1. (101)-oriented alpha-cristobalite SiO2 with 4.9 Q3 Si-OH surface sites per nm², band of the rock of CH3 bonded to Hf (mixed with the motion of the slab's own bonds; 3 modes per cell) at the reacting site after the step O-H* + Hf(MeCp)2Me(OMe) → O-Hf(MeCp)Me(OMe)* + MeCpH, A_cell = 1.6 nm²: r²SCAN+rVV10 (remark: the product may have lower forms; less sure, as it couples to atoms that were held) fraction of the band's vibrational character from the assigned motion 51 %